Simulation summary

With HSE06@PBE, we obtain for Sr6AlGaN6 [P-6] a theoretical bandgap of 1.43 eV.
Calculations on oxygen at the nitrogen position (O_N) (site 3 of 4) in WMoN₂ [P3m1] (1 in 16) with PBEsol yield a density of states N(E) averaged over approximately E_F ± 0.4 eV of 0.378 states/eV per atom.
Calculations on Al₄B₄N₄AsP₃ [P6̄m2] with PBE+D3(BJ) yield a formation enthalpy of -0.37 eV/atom.
With PBEsol, we obtain for a neutral silicon monovacancy (V_Si) in MoNiSi [F4̄3m] (24-atom cell) (remark: doubtful) a net spin magnetic moment per cell of 2.234 μB.